[MS1] TiMoN in P4/nmm, (100)-oriented surface, 7.6 Å slab: workfunction = 3.43 eV
[DFT-PBEsol] V8Sn in I4/mmm, (101)-oriented surface, 11.5 Å slab: workfunction = 3.75 eV
[HSEsol] Fe4Pd4Ni in I4/mmm, (110)-oriented surface, 11.4 Å slab: workfunction = 4.24 eV
[DFT-HSE06] RhSn4 in Ccce, (010)-oriented surface, 11.5 Å slab: workfunction = 4.41 eV
[DFT-HSE06] CrPtNi3 in C2/m, (100)-oriented surface, 12.7 Å slab: workfunction = 4.41 eV
[HISS] Pt5NiGe4 in Amm2, (010) surface, 6.9 Å film: workfunction = 4.98 eV
[DFT-PBEsol] Ti4AlSb, (110) film, thickness ≈ 10 Å, indices referred to the ordered cell: workfunction = 3.07 eV
[DFT-HSE06] Ti2NbRu6Al3 in P-3m1, (10-10)-oriented surface, 7.4 Å slab: workfunction = 4.13 eV
[r²SCAN+SOC] TiRuP in P-62m, (10-10)-oriented surface, 10.7 Å slab: workfunction = 3.88 eV
[DFT-PBEsol] Au2AgInSb in P3m1, (11-20)-oriented surface, 6.4 Å slab: workfunction = 4.57 eV
[DFT-PBEsol] Ru4Ni3, (100) film, thickness ≈ 8 Å, indexed as {221} in the underlying cubic cell, Ir substituted for the outermost Ru: workfunction = 4.96 eV
[DFT-PBEsol] Ru2Rh in P-3m1, (0001) surface, 12.8 Å film: workfunction = 5.18 eV
[HISS] WCo3, (100) film, about 8 Å thick ({0001} on the underlying hexagonal axes), with Cu for the outermost Co: workfunction = 5.00 eV
[DFT (LDA)] Ru2CoCuAl2 in P4/mmm, (110)-oriented surface, 8.2 Å slab: workfunction = 4.88 eV
[DFT-PBEsol] Y2PdGa in Fm-3m, (110) surface, 9.9 Å film: workfunction = 3.41 eV
[DFT-PBEsol] Mg2PdSn2, (101) film, roughly 9 angstroms thick, using the ordered phase's crystallographic axes, outermost magnesium atoms replaced by zinc: workfunction = 4.14 eV
[DFT-PBEsol] Ba2Sr7, (10-11) film, thickness ≈ 10 Å, indexed as {811} in the underlying cubic cell, Y substituted for the outermost Sr: workfunction = 2.62 eV
[DFT-PBEsol] Zr2SeTe3, antimony-for-zirconium substitution (Sb_Zr) (next to 6 Te) in a sheet, substituted fraction x = 1/12: workfunction = 5.02 eV
[DFT-PBEsol] Sc2Ti2Sn2N in I4/mmm, (001)-oriented surface, 22.1 Å slab: workfunction = 3.65 eV
[DFT-PBEsol] In2Au2Sn in P-3m1, (0001)-oriented surface, 12.8 Å slab (remark: doubtful): workfunction = 4.05 eV
[DFT-r2SCAN] MgZn2Al2 in I4/mmm, (100)-oriented surface, 9.7 Å slab: workfunction = 4.25 eV
[rMS-RPBEl] MoRu2 in P63/mmc, (0001) surface, 6.5 Å film: workfunction = 4.40 eV
[r²SCAN+SOC] Ti4MoC4 in I4/m, (100)-oriented surface, 10.1 Å slab: workfunction = 3.78 eV
[DFT-HSE06] Fe5Ir in Cmmm, (010) surface, 17.3 Å film: workfunction = 3.21 eV